[r²SCAN+rVV10] Cd3Tl2Sb3 (space group C2/m), (100) surface, ending in TlSb over Tl: directionally averaged tensile surface stress = 0.5 N/m
[r²SCAN+rVV10] Y4Se2S (space group R-3m, rhombohedral), (0001)-oriented surface, Y-terminated, with Se beneath: directionally averaged tensile surface stress = 0.4 N/m
[r²SCAN] SnV2O6 (space group P-31m), (0001) surface, ending in half a plane of Sn over 3 O: directionally averaged tensile surface stress = -1.9 N/m
[r²SCAN+rVV10] bismuth oxyselenide (space group C2/c, monoclinic), (1 1 0)-oriented surface, Se-terminated, with Bi beneath: directionally averaged tensile surface stress = -0.8 N/m
[r²SCAN] scheelite-type ScVO4 (space group I41/a), (001) surface, ending in 2 O over ScV: directionally averaged tensile surface stress = 2.3 N/m
[r²SCAN+U] InVF4 (space group C2/c, monoclinic), (1 0 0)-oriented surface, terminated by half a plane of In, with F beneath: directionally averaged tensile surface stress = 0.3 N/m
[r²SCAN+rVV10] K2CuNbS4 (space group Fddd), (001) surface, ending in K over 2 S: directionally averaged tensile surface stress = 0.1 N/m
[r²SCAN] Zr2ZnN (space group Cmcm, orthorhombic), (0 0 1)-oriented surface, Zr2ZnN-terminated, with Zr2ZnN beneath: directionally averaged tensile surface stress = 2.1 N/m
[r²SCAN+rVV10] C22H34Co2N2O20 (space group P-1), (100) surface, ending in O (out of CO) over half a plane of H, O, CO, half a plane of H, H, C (out of CO) and C: directionally averaged tensile surface stress = 0.1 N/m
[r²SCAN] ThCr2Si2-type ScCo2Si2, (1 0 1)-oriented surface, terminated by half a plane of Sc, with Co beneath: directionally averaged tensile surface stress = 0.2 N/m
[r²SCAN] Sc5Co4Ni (space group P4/mmm, tetragonal), (1 1 0)-oriented surface, Sc5Co4Ni-terminated, with Sc5Co4Ni beneath: directionally averaged tensile surface stress = 0.9 N/m
[r²SCAN] YAu3 (space group Pmmn), (010) surface, ending in half a plane of Au over half a plane of Au and YAu: directionally averaged tensile surface stress = 1.0 N/m